r²SCAN run on tetragonal CaCu2SnS4 [I-42m] finished: modulus of rigidity (G) = 14.5 GPa, elastic modulus = 40.5 GPa, Poisson coefficient = 0.39, density ρ = 3.87 g/cm^3, bulk modulus −V(∂P/∂V) = 60.6 GPa, universal elastic anisotropy index = 0.93